At the r2SCAN level, NaTlZn₂F₆ (sodium thallium zinc fluoride) (P4/mmm) shows a formation energy of -2.52 eV/atom. According to r2SCAN, intermetallic HfZn₂ (P6̄2m) has a formation energy of -0.29 eV/atom. At the r2SCAN+rVV10 level, Tl₂PuSnS₄ (thallium plutonium tin sulfide) (P2/m) shows a formation energy of -0.98 eV/atom. According to r2SCAN+rVV10, C₁₈H₂₈CuN₆O₁₀ (P1̄) has a formation energy of -0.35 eV/atom.